Computed values

At the r2SCAN+D3(BJ) level, CdS in R-3m shows an electron effective mass m* of 0.15 m_0. Experiment gives CdS (P63mc) an electron mass of 0.2 m_e (at Γ). At the DFT-PBEsol level, RbCoO2 in P63/mmc, No. 194 (remark: without LO-TO splitting) shows a highest-frequency Γ mode without LO–TO splitting of 562 cm^-1. At the DFT-PBEsol level, ordered Si0.5Ge0.5 in P-4m2, No. 115 (+1% equibiaxial strain in (100)) shows a volume per atom of 21.8 Å³ per atom. According to DFT (r2SCAN), Y2TaNbO8 in P2 (on the lattice of In2TaNbO8) has a nearest-neighbor distance averaged over all atoms of 1.942 angstrom and an average distance from the Y site to its 6 nearest neighbors of 2.257 angstrom.